Calculations on gallium(III) oxide [R3m, No. 160] (-1.5% biaxial strain in (0001), no Poisson relaxation) with HSE yield a theoretical bandgap of 4.06 eV. In the lab, unstrained Ga2O3 (β, C2/m) shows a band gap of 4.8 eV (298 K).

With r²SCAN, we obtain for Ta2Nb2Pt [Cm] a N(E) within ~0.2 eV of E_F of 0.759 states/eV per atom.

Calculations on MnMoN2 [P63/mmc] with SevenNet-0 (machine-learned potential) (remark: not the ground state) yield a ΔE_f of -0.37 eV per atom.

Calculations on Mg₄VO₅ [I4/m, No. 87] with TASK (remark: not the ground state; doubtful) yield a m_h* (harmonic average over directions) of 2.670 m₀.